(101)-oriented alpha-cristobalite SiO2 with 4.9 Q3 Si-OH surface sites per nm², band of the O-H stretch of weakly hydrogen-bonded OH bonded to Si (the higher in wavenumber of 2 such; 2 modes per cell) at the reacting site before the step O-H* + Hf(NEt2)4 → O-Hf(NEt2)3* + HNEt2, simulation cell of 1.6 nm²; rev-vdW-DF2 (remark: not checked against measurements); infrared intensity (per cell, field normal to the surface) 6.0 km/mol
bare Ge(111), with adatoms and rest atoms (2×2), etch step CH2F2(g) → CH2F (on 1 Ge) + F (on 1 Ge) (CH2F2 breaking its C-F bond), in-plane cell area of 1.66 nm²; r²SCAN+rVV10; change in the cell's outward dipole (at the transition state, from the surface before the step) -0.01 e Å; Hirshfeld charge of the reacting C atom (at the transition state) 0.13 e; Hirshfeld charge of the reacting F atom (at the transition state) -0.21 e; change in the cell's outward dipole (with the products adsorbed, from the surface before the step) -0.27 e Å
hydroxylated anatase TiO2(001) at a terminal-OH coverage of 4.7 per square nanometre, band of the O-H stretch of weakly hydrogen-bonded OH bonded to Ti (2 modes per cell), simulation cell of 1.3 nm²; r²SCAN+rVV10 (remark: such values missed their lab check in r2SCAN+rVV10; the real surface's full reconstruction is left out); harmonic wavenumber of the band's lowest mode 3575 cm-1; harmonic wavenumber of the band's highest mode 3590 cm-1
periclase (MgO), O_i, defect charge -2, local symmetry Td; HSE06 at r²SCAN's lattice; mean distance from O to 4 Mg neighbours (for the defect's O) 1.832 Å
otherwise H-passivated (110) surface of Si, band of the bend of SiH bonded to three Si (2 modes per cell) at the reacting site after the step GeH4(g) → GeH3* + H* (at two bonded surface atoms (bare Si and bare Si)), simulation cell of 1.3 nm²; GGA-PBEsol (remark: not checked against measurements; the product may have lower forms); infrared intensity (per cell, field normal to the surface) 1.1 km/mol
solid Ru(hfac)3, molecular crystal, space group P21/c, 4 formula units per primitive cell, hypothetical packing copied from the Cr analogue; rev-vdW-DF2; density 2.222 g/cm³; lattice constant along the unique axis 12.946 Å
tetragonal BaTiO3 (P4mm), Li_i; DD-RSH-CAM (remark: the perfect host is probably unstable at 0 K; a lower state may be missing; this method missed its lab check); highest stable charge 1 e; lowest stable charge 0.00 e
a-Ga2O3, O atom (bonded to 3 Ga; 2.68 Å from the defect) at interstitial H (charge +1; as a hydroxyl; nearest metals Ga at 2.3 Å, Ga at 2.4 Å, Ga at 2.7 Å, Ga at 2.7 Å and Ga at 3.0 Å); r²SCAN (remark: not checked against measurements; a learned potential made the glass; without the cell's charged background, about 0.2 eV higher per unit of positive charge; with the core hole its sign may differ); initial-state O 1s binding-energy shift (relative to its element's mean in the defect-free film) 0.28 eV; initial-state O 1s binding-energy shift (relative to the same atom without the defect) 0.09 eV
RuCl4 adsorbed on Ru/Si-terminated CsCl-type RuSi(110) precovered with 4.1 N(CH3)2 per nm², 0.97 nm² cell; RPBE//rev-vdW-DF2 (remark: the same calculation in rev-vdW-DF2 missed its lab check on clean surfaces; the surface itself rearranges; the layer rearranges into a higher form than its reference, and a lower one may exist; an adsorbed state may be short-lived); adsorption energy (negative if bound) 1.58 eV; change in adsorption energy from the clean surface (positive if weaker) 3.92 eV
wurtzite AlN (P63mc), Zn on Al's site next to Zn on Al's site, charge -1, spin 1/2, about Cs symmetry, nucleus: Al with 4 N at 1.87 to 1.91 Å, 4.36 Å from the atom with the most spin, mean of 2 alike; HSE; quadrupole coupling eQVzz/h of ²⁷Al 3.20 MHz; field-gradient asymmetry η 0.83; net spin on the atom (in its Voronoi cell) 0.001 electrons; net d spin on the atom (in its PAW sphere) 0.001 electrons
uncovered (110) face of tungsten, C atom (bonded to H and 2 C, and to W of the surface; C-C 1.50 to 1.52 Å, C-surface W 2.24 Å; one of 2 alike) of intact adsorbed RuCp2, adsorbate coverage of 0.88 per nm²; r²SCAN+rVV10 (remark: partly dissociated, with a bond stretched by over 18%); bond length C-H 1.09 Å; height above the adsorbate-free surface's top heavy atom 2.1 Å
amorphous ternary oxide containing indium and gallium in a mole ratio of 2 to 1, In atom (bonded to 6 O; 3.97 Å from the defect) at an O vacancy (charge +2; the missing O was bonded to 2 In and 2 Ga; nearest metals In at 2.1 Å, Ga at 2.2 Å, In at 2.2 Å, Ga at 2.5 Å and Ga at 3.7 Å); LAK on r²SCAN geometries (remark: such values missed their lab check, which had only other elements; a learned potential made the glass); quadrupole coupling C_Q of ¹¹⁵In -153 MHz
monoclinic HfO2 (P21/c), Vac_O–Nb_Hf pair, charge 0, spin 1/2, on the O site with 4 Hf at a mean 2.20 Å, about C1 symmetry, nucleus: O with 1 Nb at 2.04 Å and 2 Hf at 2.05 to 2.11 Å, 2.04 Å from the atom with the most spin; HSE (remark: the sign means little, as η is near 1); quadrupole coupling eQVzz/h of ¹⁷O 1.57 MHz; field-gradient asymmetry η 0.91
cubic Y2O3 (Ia-3), interstitial O next to interstitial O, charge +1, spin 1/2, about C1 symmetry, nucleus: O with 1 O at 1.32 Å and 3 Y at 2.33 to 2.64 Å, 1.32 Å from the atom with the most spin; DD-PBE0 on HSE06 geometries; isotropic ¹⁷O hyperfine coupling a -31.7 MHz; axial ¹⁷O hyperfine coupling b (A∥ = a + 2b) -67.4 MHz; quadrupole coupling eQVzz/h of ¹⁷O -15.0 MHz; net spin on the atom (in its Voronoi cell) 0.375 electrons
[Cu(C6H5O3)(H2O)] species in an aqueous medium, distorted T-shaped, singlet, ligand bound by 1 carbonyl O and 1 phenolic O; ligand, in any protonation state: maltolate; ωB97M-V/SMD//B3LYP-D4 with no outer waters; intrinsic atomic orbital charge on Cu 0.72 e; intrinsic atomic orbital charge on the maltolate ligand -0.82 e; intrinsic atomic orbital charge on the water ligand 0.10 e; intrinsic atomic orbital charge on the most positive H 0.442 e
COH* dissociation into OH* and C* on the Al/Ru-terminated RuAl(110) surface; rev-vdW-DF2; C-O distance in the transition state (breaking bond) 1.80 Å; magnitude of the transition state's imaginary frequency (rigid slab) 341 cm-1; net Bader charge on the adsorbate in the transition state -1.09 e; zero-point correction to the forward barrier -0.06 eV
the gas-phase protolysis SiH2IOH + H2O → SiH2(OH)2 + HI; PBE0-D3(BJ)//ωB97X-D3(BJ); reaction enthalpy at 298 K -16.0 kJ/mol
Os (P63/mmc), Ca solute atom at an Os lattice site near the I2 SF on (0001); r²SCAN (remark: this method missed its lab check; the reference site may not be converged); change in the fault energy per 1% of sites (estimated for a dilute random solution) -61.4 mJ/m²
otherwise H-covered 4H-SiC(0001) with bilayer steps, reaction H(g) + CH3* → CH4(g) (abstraction by a radical) at a surface C atom at a step's edge, a neighbouring C bears H, 2.62 nm² cell; transition-state theory on r²SCAN+rVV10 (remark: this method missed its lab check on barriers); log10 of the rate of crossing the barrier in s⁻¹ (from the gas at 1 Torr, per free site, 1100 °C) 2.3; log10 of the rate of crossing the barrier in s⁻¹ (from the gas at 1 Torr, per free site, 1350 °C) 2.8; log10 of the rate of crossing the barrier in s⁻¹ (from the gas at 1 Torr, per free site, 1600 °C) 3.1
initially bare GaAs(110), then modified (added Cl: 1.5 per nm²), recoil ejection of AsCl from the surface, kick along the outward normal to the group AsCl as a whole, which has 3 As-Ga bonds to the surface and whose As lies 1.99 Å below the highest atom, 1.35 nm² cell at 0 K, one trajectory after a recoil of 6.19 eV; r²SCAN molecular dynamics; force pulling the AsCl back (at 16.25 fs) 2.12 eV/Å; force pulling the AsCl back (at 33.61 fs) 2.60 eV/Å; force pulling the AsCl back (at 52.86 fs) 2.28 eV/Å; force pulling the AsCl back (at 76.21 fs) 1.97 eV/Å; force pulling the AsCl back (at 107.47 fs) 1.44 eV/Å; force pulling the AsCl back (at 147.66 fs) 0.67 eV/Å
V atom occupying an Ru site in amorphous Ru46W28N26, site average; r²SCAN (remark: not checked against measurements; a learned potential made the glass; other atoms move most in some hops; some hops don't start from their lowest state; only 2 sites gave a value; sites were chosen for an easy hop of the host's atom); barrier to hop into a neighbouring Ru vacancy 0.29 eV
bare Au(111), ordered monolayer of the alcohol C10H5F17O (R-OH → RO* + ½ H2, R = 1H,1H,2H,2H-perfluorodecyl), 2.29 molecules per nm², 1 per cell; optB88-vdW on rev-vdW-DF2 geometries (remark: this kind of calculation missed its lab check; such changes were mostly too negative; noisy by about 0.05 eV; without the herringbone reconstruction); change in work function on coating 0.41 eV
intermediate in the aqueous oxidation of the Si-Si bond of SiH(OH)-Si on an edge of a ten-atom cage cut from silicon and capped with H, as on a (100) face (a cluster model of silicon) by H2O2 with HCl, 3 further explicit waters, etchant at 1 mol/L, its parts already together, multistep oxidation; at this point: adduct; ωB97M-V/SMD//B3LYP-D4; Si-Si Wiberg bond order (bond to the leaving group) 0.94; intrinsic atomic orbital charge on the central Si 0.65 e; intrinsic atomic orbital charge on the leaving Si 0.02 e
isolated H adatom on Fe(100); transition-state theory on r²SCAN+rVV10 with RPBE's prefactor (remark: this method missed its lab check on barriers; only a scale, as the barrier is under 3 kT); rate per path of hopping in the easiest direction (250 °C) 1.2e+12 s⁻¹; rate per path of hopping in the easiest direction (400 °C) 2.1e+12 s⁻¹